CCSD(T)//PBE0-D3(BJ) gives the gas-phase reaction Hf(OMe)4 → HfH(OMe)3 + HCHO (remark: not checked against measurements) a reaction enthalpy at 298 K of 250.5 kJ/mol. PBE0-D3(BJ)//ωB97X-D3(BJ) gives the gas-phase oxidative addition Rh(acac)(cod) + HI → RhH(acac)(cod)I (acac: acetylacetonate, cod: 1,5-cyclooctadiene) (remark: the same calculation in ωB97M-V missed its lab check on transition metals' reaction enthalpies) an enthalpy of reaction at 298 K of -33.1 kJ/mol. ωB97M(2)//PBE0-D3(BJ) predicts that the gas-phase reaction Al(CH3O)I2 → AlHI2 + HCHO (remark: not checked against measurements) has a reaction enthalpy at 298 K of 213.4 kJ/mol. r²SCAN-D4//ωB97X-D3(BJ) predicts that the gas-phase oxygen transfer Ir(acac)(CO)2 + N2O → IrO(acac)(CO)2 + N2 (acac: acetylacetonate) (remark: the same calculation in ωB97M-V missed its lab check on transition metals' reaction enthalpies) has an enthalpy of reaction at 298 K of 35.6 kJ/mol. ωB97M(2)//PBE0-D3(BJ) gives the gas-phase reaction Cu(iPr-amd) → Cu + iPr-amd (iPr-amd: N,N'-diisopropylacetamidinate) (remark: not checked against measurements) a reaction enthalpy at 298 K of 283.5 kJ/mol. ωB97M(2)//PBE0-D3(BJ) predicts that the gas-phase reaction BH2I → BH + HI (remark: not checked against measurements) has a reaction enthalpy at 298 K of 418.7 kJ/mol. rev-vdW-DF2//PBE0-D3(BJ) gives the gas-phase reaction Al(N(CH3)2)2(MeCp) → Al(N(CH3)2)2 + MeCp (remark: not checked against measurements) a reaction enthalpy at 298 K of 282.0 kJ/mol. r²SCAN-D4//PBE0-D3(BJ) gives the gas-phase reaction cyclo[CH(SiH3)CHCHCHCH] → cyclo[C(SiH3)CHCHCHCH] + H (remark: not checked against measurements) a reaction enthalpy at 298 K of 333.9 kJ/mol. r²SCAN-D4//PBE0-D3(BJ) gives the gas-phase reaction SeH(NH2) → Se + NH3 (remark: not checked against measurements) a reaction enthalpy at 298 K of 108.9 kJ/mol. ωB97M(2)//PBE0-D3(BJ) gives the gas-phase reaction MoO2I2 → MoOI2 + O (remark: not checked against measurements) a reaction enthalpy at 298 K of 605.9 kJ/mol. r²SCAN-D4//PBE0-D3(BJ) gives the gas-phase reaction Bi(OtBu)3 → Bi(OH)(OtBu)2 + Me2C=CH2 (remark: not checked against measurements) a reaction enthalpy at 298 K of 61.5 kJ/mol. PBE0-D3(BJ)//ωB97X-D3(BJ) predicts that the gas-phase reaction Si(CH3)3(N(CH3)2) + Si(O)(OSiH3)3 → Si(CH2)(CH3)2(N(CH3)2) + Si(OH)(OSiH3)3 (second reactant: a molecular model of a non-bridging oxygen, which is an Si-O radical; surface modeled: silica) (remark: not checked against measurements) has an enthalpy of reaction at 298 K of -84.0 kJ/mol. optB88-vdW//PBE0-D3(BJ) predicts that the gas-phase reaction Al(CH3CH(CH3)O)(N(CH3)2)2 → Al(N(CH3)2)2 + CH3CH(CH3)O (remark: not checked against measurements) has a reaction enthalpy at 298 K of 458.0 kJ/mol. ωB97M-V//ωB97X-D3(BJ) predicts that the gas-phase ligand exchange MoO2Br2 + SiH(CH3)3 → MoH(O)2Br + SiBr(CH3)3 (remark: not checked against measurements) has an enthalpy of reaction at 298 K of 13.4 kJ/mol, a ΔG of reaction at 100 °C and 1 bar of 9.9 kJ/mol, a ΔG of reaction at 200 °C and 1 bar of 8.6 kJ/mol, a ΔG of reaction at 300 °C and 1 bar of 7.3 kJ/mol and a ΔG of reaction at 400 °C and 1 bar of 6.0 kJ/mol. CCSD(T)//PBE0-D3(BJ) predicts that the gas-phase reaction Al(CH3O)(CH3)2 → Al(CH3)2 + CH3O (remark: not checked against measurements) has a reaction enthalpy at 298 K of 493.1 kJ/mol. r²SCAN-D4//ωB97X-D3(BJ) gives the gas-phase ligand exchange CuCl + Al(N(CH3)2)3 → Cu(N(CH3)2) + Al(N(CH3)2)2Cl (remark: not checked against measurements) an enthalpy of reaction at 298 K of 46.0 kJ/mol.